Computed values

When a Si vacancy near the SiO2/4H-SiC interface, with SiO2 on both polar faces (in 4H-SiC, 3.2 Å from interface 1 on the Si face (0001) facing SiO2, bonded to 4 C) is calculated with DFT-HSE06 (remark: one site in one model; this method missed its lab check), the vertical level above valence band of 4H-SiC (charge -2 to -3) is 3.13 eV, the relaxation energy after the vertical transition (charge -2 to -3) is 0.39 eV, the vertical level above valence band of 4H-SiC (charge -3 to -2) is 2.41 eV, the relaxation energy after the vertical transition (charge -3 to -2) is 0.34 eV and the mass-weighted displacement ΔQ between the charge states (-2/-3) is 0.8 amu^½ Å.